## monoclinic (P21/c) Hf0.5Zr0.5O2 with Sr on 3.12% of the cation sites and compensating vacancies on 1.56% of the O sites, clamped to the polar phase's (001) plane at -3% biaxial strain, in its own lowest orientation, one quasi-random Zr16Hf15SrO63 cell
HSE06 on r²SCAN+rVV10 geometries results
remark: not checked against measurements
highest filled level relative to the polar Pca21 film's (aligned at the anions): -0.08 eV
lowest empty level relative to the polar Pca21 film's (aligned at the anions): -0.05 eV

## tetragonal (P42/nmc) Hf0.5Zr0.5O2 with Sc on 12.5% of the cation sites and compensating vacancies on 3.12% of the O sites, clamped to the polar phase's (001) plane at 0% biaxial strain, in its own lowest orientation, one quasi-random Hf14Zr14Sc4O62 cell
HSE06 on r²SCAN+rVV10 geometries results
remark: not checked against measurements
highest filled level relative to the polar Pca21 film's (aligned at the anions): -0.09 eV
lowest empty level relative to the polar Pca21 film's (aligned at the anions): 0.35 eV

## Ti-doped tetragonal Hf0.5Zr0.5O2 (P42/nmc) with 12.5% of the cation sites substituted, Hf14Zr14Ti4O64 SQS supercell, one configuration, matched to the polar phase's (111) plane at -2% biaxial strain, own lowest-energy orientation
HSE06 on r²SCAN+rVV10 geometries results
remark: not checked against measurements; the tetragonal cell is distorted, and is tetragonal only on average
highest filled level relative to the polar Pca21 film's (aligned at the anions): -0.12 eV
lowest empty level relative to the polar Pca21 film's (aligned at the anions): 0.04 eV

## t-Hf0.5Zr0.5O2:Be (P42/nmc) with 3.12% Be on the cation sublattice and 1.56% charge-compensating V_O on the O sublattice, Zr16Hf15BeO63 SQS supercell, one configuration, matched to the polar phase's (111) plane at -2% biaxial strain, own lowest-energy orientation
HSE06 on r²SCAN+rVV10 geometries results
remark: not checked against measurements; the tetragonal cell is distorted, and is tetragonal only on average
highest filled level relative to the polar Pca21 film's (aligned at the anions): -0.06 eV
lowest empty level relative to the polar Pca21 film's (aligned at the anions): 0.10 eV

## Ti-doped antipolar orthorhombic Pbca HfO2 with 12.5% of the cation sites occupied by Ti, Hf28Ti4O64 SQS supercell, one configuration, matched to the polar phase's (111) plane at +2% biaxial strain, own lowest-energy orientation
HSE06 on r²SCAN+rVV10 geometries results
remark: not checked against measurements
highest filled level relative to the polar Pca21 film's (aligned at the anions): 0.00 eV
lowest empty level relative to the polar Pca21 film's (aligned at the anions): -0.15 eV

## tetragonal (P42/nmc) HfO2 with Gd on 12.5% of the cation sites and compensating vacancies on 3.12% of the O sites, clamped to the polar phase's (111) plane at +2% biaxial strain, in its own lowest orientation, one quasi-random Hf28Gd4O62 cell
HSE06 on r²SCAN+rVV10 geometries results
remark: not checked against measurements; the tetragonal cell is distorted, and is tetragonal only on average; 4f levels left out
highest filled level relative to the polar Pca21 film's (aligned at the anions): 0.04 eV
lowest empty level relative to the polar Pca21 film's (aligned at the anions): 0.55 eV

## t-HfO2:La (P42/nmc) with 6.25% La on the cation sublattice and 1.56% charge-compensating V_O on the O sublattice, Hf30La2O63 SQS supercell, one configuration, matched to the polar phase's (001) plane at -2% biaxial strain, own lowest-energy orientation
HSE06 on r²SCAN+rVV10 geometries results
remark: not checked against measurements; the tetragonal cell is distorted, and is tetragonal only on average
highest filled level relative to the polar Pca21 film's (aligned at the anions): 0.00 eV
lowest empty level relative to the polar Pca21 film's (aligned at the anions): 0.76 eV

## t-HfO2:Lu (P42/nmc) with 6.25% Lu on the cation sublattice and 1.56% charge-compensating V_O on the O sublattice, Hf30Lu2O63 SQS supercell, one configuration, matched to the polar phase's (001) plane at -2% biaxial strain, own lowest-energy orientation
HSE06 on r²SCAN+rVV10 geometries results
remark: not checked against measurements
highest filled level relative to the polar Pca21 film's (aligned at the anions): -0.03 eV
lowest empty level relative to the polar Pca21 film's (aligned at the anions): 0.98 eV